First-principles data

We ran r2SCAN meta-GGA on Cu1 Ti1 V2 (F-43m) and found that its electrical resistivity at 300 K is 37 micro-ohm cm.